{"formula": "ordered Cd0.8Zn0.2Se0.2Te0.8", "sg": "No. 160", "xc": "Stillinger-Weber (force field)", "elastic constant C44 [GPa]": 18.86, "Poisson's ratio (Hill average)": 0.300, "longitudinal speed of sound in a polycrystal [km/s]": 3.610, "transverse speed of sound in a polycrystal [km/s]": 1.929, "elastic Debye temperature [K]": 203.2}
{"formula": "ordered Mg0.4Zn0.6S0.8Se0.2", "sg": "No. 119", "xc": "PET-MAD-S 1.6 (machine-learned potential)", "elastic constant C44 [GPa]": 34.60, "Poisson's ratio (Hill average)": 0.320, "longitudinal speed of sound in a polycrystal [km/s]": 5.353, "transverse speed of sound in a polycrystal [km/s]": 2.757, "elastic Debye temperature [K]": 331.0}
{"formula": "Nb6Al7", "sg": "No. 166", "xc": "SevenNet-l3i5 (machine-learned potential)", "elastic constant C44 [GPa]": 44.76, "highest zone-centre vibration of the computed cell [cm⁻¹]": 577.2, "Poisson's ratio (Hill average)": 0.337, "longitudinal speed of sound in a polycrystal [km/s]": 6.331, "transverse speed of sound in a polycrystal [km/s]": 3.141, "elastic Debye temperature [K]": 411.4}
{"formula": "Y3AuZn2Ga3", "sg": "No. 189", "xc": "MACE-MPA-0 (machine-learned potential)", "elastic constant C44 [GPa]": 53.16, "highest zone-centre vibration of the computed cell [cm⁻¹]": 176.3, "Poisson's ratio (Hill average)": 0.287, "longitudinal speed of sound in a polycrystal [km/s]": 4.282, "transverse speed of sound in a polycrystal [km/s]": 2.342, "elastic Debye temperature [K]": 283.9}
{"formula": "KNbO3 (potassium niobate)", "sg": "No. 148", "xc": "GGA-PBEsol", "elastic constant C44 [GPa]": 24.71, "Poisson's ratio (Hill average)": 0.308, "longitudinal speed of sound in a polycrystal [km/s]": 5.566, "transverse speed of sound in a polycrystal [km/s]": 2.933, "elastic Debye temperature [K]": 395.7}
{"formula": "Ca6ZnAl", "sg": "No. 139", "xc": "PET-OMat-S (machine-learned potential)", "elastic constant C44 [GPa]": 18.15, "Poisson's ratio (Hill average)": 0.217, "longitudinal speed of sound in a polycrystal [km/s]": 4.530, "transverse speed of sound in a polycrystal [km/s]": 2.723, "elastic Debye temperature [K]": 277.4}
{"formula": "In2Ga2Al3N7", "sg": "R3m", "xc": "MACE-MPA-0 (machine-learned potential)", "elastic constant C44 [GPa]": 67.16, "Poisson's ratio (Hill average)": 0.277, "Vickers hardness (empirical estimate) [GPa]": 12.63}
{"formula": "Fr2KCl3", "sg": "P-3m1", "xc": "r2SCAN meta-GGA", "elastic constant C44 [GPa]": 12.18, "Poisson's ratio (Hill average)": 0.307, "longitudinal speed of sound in a polycrystal [km/s]": 2.433, "transverse speed of sound in a polycrystal [km/s]": 1.283, "elastic Debye temperature [K]": 124.7}
{"formula": "Ca5Au4Ge", "sg": "No. 123", "xc": "PET-OMAD-S (machine-learned potential)", "elastic constant C44 [GPa]": 30.61, "Poisson's ratio (Hill average)": 0.300, "longitudinal speed of sound in a polycrystal [km/s]": 3.317, "transverse speed of sound in a polycrystal [km/s]": 1.773, "elastic Debye temperature [K]": 207.9}
{"formula": "TaW2", "sg": "No. 194", "xc": "PET-OMat-S (machine-learned potential)", "elastic constant C44 [GPa]": 47.73, "Poisson's ratio (Hill average)": 0.373, "longitudinal speed of sound in a polycrystal [km/s]": 4.312, "transverse speed of sound in a polycrystal [km/s]": 1.942, "elastic Debye temperature [K]": 250.9}
{"formula": "Ru5Ni", "sg": "No. 155", "xc": "PET-OMat-S (machine-learned potential)", "elastic constant C44 [GPa]": 119.2, "Poisson's ratio (Hill average)": 0.287, "longitudinal speed of sound in a polycrystal [km/s]": 6.307, "transverse speed of sound in a polycrystal [km/s]": 3.449, "elastic Debye temperature [K]": 483.0}
{"formula": "YScAuAg", "sg": "No. 99", "xc": "PET-OMAD-S (machine-learned potential)", "elastic constant C44 [GPa]": 39.92, "Poisson's ratio (Hill average)": 0.332, "longitudinal speed of sound in a polycrystal [km/s]": 3.833, "transverse speed of sound in a polycrystal [km/s]": 1.923, "elastic Debye temperature [K]": 233.6}
{"formula": "KGeVCl6", "sg": "No. 149", "xc": "PET-OMat-S (machine-learned potential)", "elastic constant C44 [GPa]": 6.32, "Poisson's ratio (Hill average)": 0.334, "longitudinal speed of sound in a polycrystal [km/s]": 3.206, "transverse speed of sound in a polycrystal [km/s]": 1.601, "elastic Debye temperature [K]": 173.5}
{"formula": "RbLiCdSe2", "sg": "No. 119", "xc": "GGA-PBEsol", "elastic constant C44 [GPa]": 8.77, "Poisson's ratio (Hill average)": 0.270, "longitudinal speed of sound in a polycrystal [km/s]": 3.021, "transverse speed of sound in a polycrystal [km/s]": 1.696, "elastic Debye temperature [K]": 189.3}
{"formula": "La2CuSi", "sg": "No. 160", "xc": "PET-OMAD-S (machine-learned potential)", "remark": "doubtful: it relaxed to a cell whose proportions differ from the given one's by over 8%", "elastic constant C44 [GPa]": 25.28, "Poisson's ratio (Hill average)": 0.296, "longitudinal speed of sound in a polycrystal [km/s]": 3.752, "transverse speed of sound in a polycrystal [km/s]": 2.018, "elastic Debye temperature [K]": 240.6}
{"formula": "ZrTiGe", "sg": "No. 189", "xc": "SevenNet-l3i5 (machine-learned potential)", "elastic constant C44 [GPa]": 54.56, "highest zone-centre vibration of the computed cell [cm⁻¹]": 264.4, "energy of mixing from Zr2Ge and Ti2Ge in the P-62m structure [meV/atom]": 119.7, "Poisson's ratio (Hill average)": 0.370, "longitudinal speed of sound in a polycrystal [km/s]": 5.097, "transverse speed of sound in a polycrystal [km/s]": 2.316}
{"formula": "Mg2Pt3Si", "sg": "No. 166", "xc": "PET-OMAD-S (machine-learned potential)", "elastic constant C44 [GPa]": 49.05, "Poisson's ratio (Hill average)": 0.306, "longitudinal speed of sound in a polycrystal [km/s]": 4.665, "transverse speed of sound in a polycrystal [km/s]": 2.465, "elastic Debye temperature [K]": 326.4}
{"formula": "Hf7ZrC3N5", "sg": "No. 156", "xc": "PET-MAD-S 1.6 (machine-learned potential)", "elastic constant C44 [GPa]": 115.0, "Poisson's ratio (Hill average)": 0.227}
{"formula": "V8Pd", "sg": "No. 139", "xc": "MACE-MPA-0 (machine-learned potential)", "elastic constant C44 [GPa]": 44.79, "highest zone-centre vibration of the computed cell [cm⁻¹]": 264.0, "Poisson's ratio (Hill average)": 0.376, "longitudinal speed of sound in a polycrystal [km/s]": 6.020, "transverse speed of sound in a polycrystal [km/s]": 2.682, "elastic Debye temperature [K]": 378.4}
{"formula": "Li4SrAs2", "sg": "R-3m", "xc": "PET-OMAD-S+D3(BJ) (machine-learned potential)", "elastic constant C44 [GPa]": 29.27, "Poisson's ratio (Hill average)": 0.163, "longitudinal speed of sound in a polycrystal [km/s]": 5.098, "transverse speed of sound in a polycrystal [km/s]": 3.235, "elastic Debye temperature [K]": 407.8}
{"formula": "LaYAgAl", "sg": "No. 216", "xc": "GGA-PBEsol", "elastic constant C44 [GPa]": 31.87, "Poisson's ratio (Hill average)": 0.347, "longitudinal speed of sound in a polycrystal [km/s]": 3.869, "transverse speed of sound in a polycrystal [km/s]": 1.874, "elastic Debye temperature [K]": 213.9}
{"formula": "Zr4C2SbS", "sg": "No. 187", "xc": "PET-OMat-S (machine-learned potential)", "elastic constant C44 [GPa]": 101.0, "Poisson's ratio (Hill average)": 0.252, "longitudinal speed of sound in a polycrystal [km/s]": 6.147, "transverse speed of sound in a polycrystal [km/s]": 3.539, "elastic Debye temperature [K]": 457.1}
{"formula": "YPt2Pd3", "sg": "No. 166", "xc": "PET-OMAD-S (machine-learned potential)", "elastic constant C44 [GPa]": 49.01, "Poisson's ratio (Hill average)": 0.338, "longitudinal speed of sound in a polycrystal [km/s]": 4.337, "transverse speed of sound in a polycrystal [km/s]": 2.144, "elastic Debye temperature [K]": 284.5}
{"formula": "In2CS", "sg": "P-4m2", "xc": "r2SCAN meta-GGA", "elastic constant C44 [GPa]": 44.48, "Poisson's ratio (Hill average)": 0.306, "longitudinal speed of sound in a polycrystal [km/s]": 5.034, "transverse speed of sound in a polycrystal [km/s]": 2.662, "elastic Debye temperature [K]": 322.4}